Simulation summary

1. Cs3KCd2Pb2 (Pm): r²SCAN nearest neighbours (Cd–Pb) 2.84 Å, nearest neighbours (K–Pb) 3.92 Å, nearest neighbours (Cs–Pb) 3.93 Å, nearest neighbours (Cs–K) 4.02 Å, nearest neighbours (Cs–Cs) 4.05 Å
2. Be13Th (#226): r²SCAN nearest neighbours (Be–Be) 2.15 Å, nearest neighbours (Th–Be) 3.05 Å
3. Ru2LaSrO6 (#31): r²SCAN nearest neighbours (Ru–O) 2.00 Å, nearest neighbours (La–O) 2.39 Å, nearest neighbours (Sr–O) 2.45 Å
4. Pu2CeK3Se6 (#12): r2SCAN+rVV10 nearest neighbours (Pu–Se) 2.94 Å, nearest neighbours (Ce–Se) 2.98 Å, nearest neighbours (K–Se) 3.28 Å
5. Zn3AgBa4 (#25): r²SCAN nearest neighbours (Zn–Zn) 2.60 Å, nearest neighbours (Ag–Zn) 2.68 Å, nearest neighbours (Ba–Zn) 3.37 Å, nearest neighbours (Ba–Ag) 3.48 Å
6. AcLi2KCl6 (#146): r2SCAN+rVV10 nearest neighbours (Li–Cl) 2.48 Å, nearest neighbours (Ac–Cl) 2.90 Å, nearest neighbours (K–Cl) 3.01 Å
7. Ac2GeMoO8 (#82): r²SCAN nearest neighbours (Mo–O) 1.77 Å, nearest neighbours (Ge–O) 1.78 Å, nearest neighbours (Ac–O) 2.59 Å
8. PaCe3Rb4S8 (#166): r2SCAN+rVV10 nearest neighbours (Pa–S) 2.80 Å, nearest neighbours (Ce–S) 2.87 Å, nearest neighbours (Rb–S) 3.31 Å
9. NpAlBa2Te5 (#36): r2SCAN+rVV10 nearest neighbours (Al–Te) 2.57 Å, nearest neighbours (Np–Te) 3.07 Å, nearest neighbours (Ba–Te) 3.43 Å
10. pyrochlore Gd2Pb2O7: r²SCAN nearest neighbours (Pb–O) 2.16 Å, nearest neighbours (Gd–O) 2.33 Å
11. Zn3IrSr (#12): r²SCAN nearest neighbours (Ir–Zn) 2.51 Å, nearest neighbours (Zn–Zn) 2.53 Å, nearest neighbours (Sr–Zn) 3.21 Å
12. C19H38O7 (#1): r2SCAN+rVV10 nearest neighbours (H–O) 0.97 Å, nearest neighbours (C–H) 1.08 Å, nearest neighbours (C–O) 1.42 Å, nearest neighbours (C–C) 1.51 Å
13. Pb3Zn3PoO14P2 (#150): r²SCAN nearest neighbours (P–O) 1.52 Å, nearest neighbours (Zn–O) 1.93 Å, nearest neighbours (Po–O) 2.04 Å, nearest neighbours (Pb–O) 2.38 Å
14. PtMnAgO6 (#15): r²SCAN nearest neighbours (Mn–O) 1.83 Å, nearest neighbours (Pt–O) 1.94 Å, nearest neighbours (Ag–O) 2.10 Å
15. Nd3FeGaS7 (P63): r²SCAN nearest neighbours (Ga–S) 2.24 Å, nearest neighbours (Fe–S) 2.50 Å, nearest neighbours (Nd–S) 2.85 Å
16. InAgNiMg (#216): r²SCAN nearest neighbours (Mg–Ag) 2.78 Å, nearest neighbours (Ni–In) 2.78 Å